{"compound": "Zn2HfSnN4", "space_group": "Pc", "method": "DFT (r2SCAN)", "formation energy per atom [eV/atom]": -0.59}